First-principles data

Within r2SCAN, the (110) surface of PbCd5O4(BO3)2 (Pnma) is found to have a surface energy γ of 0.75 J/m2.

Within r2SCAN+rVV10, a (1-11)-oriented surface of SF8 (P-1) is found to have a surface energy γ of 0.08 J/m2.

HfC (P63/mmc) was studied in r2SCAN, where its density equals 12.66 g/cm3, its cohesion energy equals 7.99 eV/atom and its Fermi-level density of states equals 0.136 per eV per atom. Experiment gives HfC (B1, Fm-3m) a cohesive energy of 1510 kJ/mol. Experiment gives HfC (cubic, Fm-3m) a density of 12.76 g/cm³ (theoretical (fully dense)).

ordered Ba0.5Ca0.5O2 (C2/m) was studied in r2SCAN, where its average volume per atom equals 14.3 Å3/atom.

Within r2SCAN+rVV10, a (021)-oriented surface of W2Nb3Si3C (C2/m) is found to have a surface energy γ of 2.59 J/m2.

A (01-18)-oriented surface of Zr3CaC2N2 (R-3m) was studied in RPBE (remark: on (01−18), nearest to Ca and N), where its dissociative adsorption barrier of gas-phase NH3 (RPBE) equals 0.08 eV, its activation barrier Ea for NH3(ads) dissociation calculated with the RPBE functional equals 0.51 eV, its transition-state energy ETS for dissociative adsorption of NH3 with the RPBE functional equals 0.08 eV and its final-state energy EFS for NH3 dissociation (adjacent fragments, RPBE) equals -0.60 eV.

Within r2SCAN, potassium tetrahydridozincate (K2ZnH4) (Pnma) is found to have a density of 2.16 g/cm3, an E_compound − E_competing phases of -51 meV atom⁻¹ and a cohesion energy of 2.11 eV/atom.

Within r2SCAN, Pb3Sr3KCl13 (R3) is found to have a bulk elastic modulus of 30 GPa.

thallium(I) trithiocarbonate (Tl2CS3) (Cmcm) was studied in r2SCAN+rVV10, where its density equals 5.77 g/cm3, its E_compound − E_competing phases equals 158 meV atom⁻¹, its cohesion energy equals 3.67 eV/atom and its Fermi-level density of states equals 0.07 per eV per atom.

KNa2LaPd6B2 (R3m) was studied in r2SCAN, where its average volume per atom equals 18.6 Å3/atom.

Within r2SCAN, Ru2Nb (Immm) is found to have an average volume per atom of 15.1 Å3/atom.

HfSr2GeO6 (Fm-3m) was studied in r2SCAN, where its bulk elastic modulus equals 188 GPa.